crystal  space group  case  method  remark  result
trigonal SrMgAg₂Zn₂  P-3m1, #164  (11-20) slab, d_slab = 6.8 Å  r²SCAN  -  γ_surf 0.88 J/m2
tetragonal Hf₄PtPd  P4/mmm, #123  -  HSE  -  second-order elastic constant C33 156.7 GPa; second-order elastic constant C44 72.24 GPa; polycrystalline Poisson's ratio ν (Hill average) 0.326
trigonal Zr₆CN₂  P-31m, #162  (10-10) slab, d_slab = 9.8 Å  r²SCAN  -  density of states within about 0.2 eV of the Fermi energy 0.892 states/eV per atom
LaRh2P2  P4/nmm  (100) surface, 6.2 Å film  vdW-DF3-opt2  -  workfunction 4.03 eV
rhombohedral Ba₃BiO  R-3m, #166  -  SCAN+rVV10  -  calculated energy gap 0.00 eV
trigonal Ge₂As₂Te₅  P-3m1, #164  palladium incorporated on the germanium sublattice (Pd_Ge), 1 out of 8  HSE  -  calculated maximum gap around the Fermi energy 0.275 eV; calculated HOMO-LUMO gap 0.000 eV
tetragonal Hf₅MnFe₄  P4/mmm, #123  (110) slab, d_slab = 4.4 Å  r²SCAN  -  workfunction 3.95 eV
monoclinic CoNi₂Se₄  C2/m, #12  (001) slab, d_slab = 15.9 Å  BEEF-vdW  doubtful: it includes the strain energy of another functional's geometry  γ_surf 0.90 J/m2
monoclinic AgCu₄Zn₈  C2/m, #12  indium incorporated on the zinc sublattice (In_Zn) (12-fold site), 1 out of 16  r²SCAN  -  cell parameter a 9.944 Å; b 8.543 Å; lattice parameter c 4.978 Å; average distance from the dopant site to its 12 nearest neighbors 2.829 Å; volumetric strain based on volume per atom 2.757 %
α-Sr₂CrO₄  -  (001) slab, d_slab = 6.3 Å  GGA-PBEsol  -  workfunction 2.56 eV
orthorhombic Ta₄Mo₂ZnGa₃  Amm2, #38  -  GGA-PBEsol  doubtful: the cell and its end members may not have kept one structure  mixing energy relative to Ta₂MoGa₂ and Ta₂MoZn₂ in the P4/mbm structure -24.48 meV atom⁻¹
monoclinic Bi₃SbSe₄Cl₄  Cm, #8  -  MACE-MPA-0+D3(BJ) (machine-learned potential)  -  arithmetic mean of the Voigt and Reuss shear moduli 7.84 GPa; VRH Young's modulus 20.43 GPa; maximum zone-centre vibrational frequency of the computational cell 197.7 1/cm; mixing energy relative to SbSeCl and BiSeCl in the P21/m structure 0.994 meV atom⁻¹; polycrystalline Poisson's ratio ν (Hill average) 0.303
monoclinic InSbSe  Pm, #6  -  r2SCAN+D3(BJ)  -  calculated energy gap 1.08 eV
monoclinic Al₆AsSb₅  Cm, #8  neutral antimony-site vacancy (V_Sb) (site 3 of 5), supercell of 48 atoms  TPSS  -  calculated maximum gap around the Fermi energy 0.294 eV; calculated HOMO-LUMO gap 0.000 eV
orthorhombic AgSbS₂  Pnma, #62  (100) slab, d_slab = 12.4 Å  HISS  -  EA 4.81 eV
hexagonal CrNi₅  P-62m, #189  (10-10) slab, d_slab = 11.0 Å  r²SCAN  -  magnetic moment 1.06 μ_B/atom